Calculated properties

- Zr2Sc3 [C2/c, monoclinic]: r²SCAN reflectance at 450 nm 59 %, reflectance at 550 nm 57 %, reflectance at 633 nm 57 %, reflectance at 650 nm 56 %
- AlIr5Sc6 [Immm, orthorhombic]: r²SCAN reflectance at 450 nm 33 %, reflectance at 550 nm 45 %, reflectance at 633 nm 59 %, reflectance at 650 nm 61 %
- Li2CaIn [Fm-3m]: r²SCAN reflectance at 450 nm 44 %, reflectance at 550 nm 46 %, reflectance at 633 nm 46 %, reflectance at 650 nm 45 %
- CuNiZr [Cmcm, orthorhombic]: r²SCAN reflectance at 450 nm 54 %, reflectance at 550 nm 53 %, reflectance at 633 nm 53 %, reflectance at 650 nm 53 %